Simulation summary

Compound  Case  Theory  Remark  Result
substitutional C on one Al site 5.8 Å below the Al-terminated RuAl(100) surface  C relaxes off the site  BEEF-vdW on rescaled rev-vdW-DF2 geometries  the same calculation in rev-vdW-DF2 missed its lab check on pure metals  formation energy of substitutional C at the Al site with respect to CH₄(g) − 2 H₂(g) and Al(s) 5.01 eV
Al/Co-terminated (110) face of CoAl with one hafnium atom substituted at a top-layer aluminum site  -  rev-vdW-DF2  this method missed its lab check on pure metals  substitution energy E_sub (Hf on the Al site, elemental solid reference states) -0.09 eV; energy of segregation from the corresponding site 4.1 Å deep to this site (negative if favorable) -0.60 eV
As substituting for one Rh atom at a depth of 4.0 Å in Rh(110)  -  r2SCAN+rVV10 on rescaled rev-vdW-DF2 geometries  the same calculation in rev-vdW-DF2 missed its lab check on pure metals  substitution energy E_sub with AsH₃ gas minus 3/2 H₂ as the As reservoir and solid Rh as the Rh reservoir -0.88 eV; energy of segregation from the corresponding site 5.2 Å deep to this site (negative if favorable) -0.03 eV
Ni substituting for one Mo atom 4.0 Å beneath the stepped Mo(321) surface  -  rev-vdW-DF2  this method missed its lab check on pure metals  energy of substituting an atom from ferromagnetic solid nickel for molybdenum, with the removed atom going to solid molybdenum 0.82 eV
N in place of one Ni atom 2.0 Å below the ferromagnetic Ni(111) surface  N relaxes off the site  rev-vdW-DF2  this method missed its lab check on pure metals  N_Ni defect formation energy with chemical potentials from gas-phase NH₃ minus 3/2 H₂ for N and the ferromagnetic elemental solid for Ni 2.12 eV; energy of segregation from the corresponding site 4.0 Å deep to this site (negative if favorable) -0.49 eV
amorphous TaC with one Ta atom replaced by Rh  mean over sites  r2SCAN meta-GGA  not checked against measurements; a learned potential made the glass  substitutional energy with respect to bulk rhodium and bulk tantalum 1.59 eV
substitutional Sb on one Si site 1.4 Å below the Si-terminated NiSi₂(111) surface  -  RPBE on rescaled rev-vdW-DF2 geometries  the same calculation in rev-vdW-DF2 missed its lab check on pure metals; metastable, as the impurity lies lower away from the site  substitution energy E_sub with SbH₃ gas minus 3/2 H₂ as the Sb reservoir and solid Si as the Si reservoir 0.83 eV; energy of segregation from the corresponding site 4.6 Å deep to this site (negative if favorable) 0.09 eV
S substituting for one Ru atom at a depth of 2.1 Å in Ru(0001)  -  r2SCAN+rVV10 on rescaled rev-vdW-DF2 geometries  the same calculation in rev-vdW-DF2 missed its lab check on pure metals  E_f(S_Ru) referenced to H₂S(g) − H₂(g) and solid Ru 2.00 eV; energy of segregation from the corresponding site 4.2 Å deep to this site (negative if favorable) -0.03 eV
one B-for-Si substitution 2.5 Å deep in tetragonal MoSi₂(112) with Si termination  -  r2SCAN+rVV10 on rescaled rev-vdW-DF2 geometries  the same calculation in rev-vdW-DF2 missed its lab check on pure metals  substitution energy E_sub with BH₃ gas minus 3/2 H₂ as the B reservoir and solid Si as the Si reservoir 0.13 eV; energy of segregation from the corresponding site 4.4 Å deep to this site (negative if favorable) -0.74 eV
magnesium incorporated at one Si lattice site 4.4 Å beneath the Si-terminated (111) surface of TiSi₂ (C54)  axes a < b < c  RPBE on rescaled rev-vdW-DF2 geometries  the same calculation in rev-vdW-DF2 missed its lab check on pure metals; the clean surface is partly reconstructed  substitution energy E_sub (Mg on the Si site, elemental solid reference states) 1.35 eV
amorphous Ta₇₅Si₂₅ with one Ta atom replaced by Ti  mean over sites  PBEsol on r2SCAN geometries  not checked against measurements; a learned potential made the glass  substitutional energy with respect to bulk titanium and bulk tantalum -0.35 eV
Ge in place of one Ta atom 3.7 Å below the N-terminated ε-TaN(10-11) surface  -  RPBE on rescaled rev-vdW-DF2 geometries  the same calculation in rev-vdW-DF2 missed its lab check on pure metals; metastable, as a structure with a displaced host atom lies lower  substitution energy E_sub (Ge on the Ta site, elemental solid reference states) 5.15 eV
Ti_Ni in NiSi(111) (Ni/Si-terminated, site depth 0.5 Å)  axes b < a < c, Ti relaxes off the site  RPBE on rescaled rev-vdW-DF2 geometries  the same calculation in rev-vdW-DF2 missed its lab check on pure metals; a host atom moved far off its site; metastable, as a structure with a displaced host atom lies lower  Ti-on-Ni substitutional formation energy E_form with chemical potentials from the elemental solids (Ni ferromagnetic) 0.26 eV; energy of segregation from the corresponding site 4.0 Å deep to this site (negative if favorable) -0.83 eV
substitutional Ru at the Si site 1.4 Å below the Si-terminated (011) surface of MnP-type RhSi  axes b < a < c  rev-vdW-DF2  this method missed its lab check on pure metals  substitution energy E_sub (Ru on the Si site, elemental solid reference states) 3.44 eV; energy of segregation from the corresponding site 4.2 Å deep to this site (negative if favorable) -0.52 eV
In substituting for one Ta atom at a depth of 3.3 Å in Si-terminated TaSi₂(101̄2)  -  RPBE on rescaled rev-vdW-DF2 geometries  the same calculation in rev-vdW-DF2 missed its lab check on pure metals  substitution energy E_sub with InH₃ gas minus 3/2 H₂ as the In reservoir and solid Ta as the Ta reservoir 2.29 eV; energy of segregation from the corresponding site 4.2 Å deep to this site (negative if favorable) -0.46 eV
Ti in place of one Mo atom 2.4 Å below the Si-terminated Mo3Si(110) surface  -  r2SCAN+rVV10 on rescaled rev-vdW-DF2 geometries  the same calculation in rev-vdW-DF2 missed its lab check on pure metals  substitution energy E_sub (Ti on the Mo site, elemental solid reference states) -0.69 eV; energy of segregation from the corresponding site 4.1 Å deep to this site (negative if favorable) 0.18 eV
Ta in place of one Pt atom 4.0 Å below the Si-terminated PtSi(011) surface  axes b < a < c  RPBE on rescaled rev-vdW-DF2 geometries  the same calculation in rev-vdW-DF2 missed its lab check on pure metals  substitution energy E_sub (Ta on the Pt site, elemental solid reference states) 1.15 eV
substitutional Ru on one Si site 0.4 Å below the Si-terminated ZrSi₂(021) surface  axes c < a < b, Ru relaxes off the site  RPBE on rescaled rev-vdW-DF2 geometries  the same calculation in rev-vdW-DF2 missed its lab check on pure metals  substitution energy E_sub (Ru on the Si site, elemental solid reference states) -0.46 eV; energy of segregation from the corresponding site 5.3 Å deep to this site (negative if favorable) -1.33 eV
As_Si in Ti₅Si₃(0001) (Si/Ti-terminated, site depth 5.1 Å)  -  r2SCAN+rVV10 on rescaled rev-vdW-DF2 geometries  the same calculation in rev-vdW-DF2 missed its lab check on pure metals; the slab may have a lower magnetic state  substitution energy E_sub with AsH₃ gas minus 3/2 H₂ as the As reservoir and solid Si as the Si reservoir -1.18 eV
amorphous Ru₃₇Ta₃₇N₂₆ with one Ru atom replaced by Rh  mean over sites  r2SCAN meta-GGA  not checked against measurements; a learned potential made the glass; only 2 sites gave a value  substitutional energy with respect to bulk rhodium and bulk ruthenium -0.31 eV
Ge_Si defect 1.9 Å beneath the Co/Si-terminated (110) surface of CoSi₂  -  BEEF-vdW on rescaled rev-vdW-DF2 geometries  the same calculation in rev-vdW-DF2 missed its lab check on pure metals  substitution energy E_sub (Ge on the Si site, elemental solid reference states) 0.73 eV; energy of segregation from the corresponding site 3.8 Å deep to this site (negative if favorable) -0.01 eV
substitutional In on one Si site 1.9 Å below the Si-terminated NbSi₂(101̄2) surface  -  BEEF-vdW on rescaled rev-vdW-DF2 geometries  the same calculation in rev-vdW-DF2 missed its lab check on pure metals; not fully relaxed  substitution energy E_sub with InH₃ gas minus 3/2 H₂ as the In reservoir and solid Si as the Si reservoir 0.26 eV; energy of segregation from the corresponding site 4.1 Å deep to this site (negative if favorable) 0.20 eV
Al/Sc-terminated (111) face of Al₃Sc with one copper atom substituted at a top-layer aluminum site  -  RPBE on rescaled rev-vdW-DF2 geometries  the same calculation in rev-vdW-DF2 missed its lab check on pure metals  substitution energy E_sub (Cu on the Al site, elemental solid reference states) 0.51 eV; energy of segregation from the corresponding site 4.9 Å deep to this site (negative if favorable) 0.26 eV
Pt-substituted W(110) (one host atom replaced in the top layer)  -  RPBE on rescaled rev-vdW-DF2 geometries  the same calculation in rev-vdW-DF2 missed its lab check on pure metals  substitution energy E_sub (Pt on the W site, elemental solid reference states) -0.85 eV; energy of segregation from the corresponding site 4.4 Å deep to this site (negative if favorable) -1.72 eV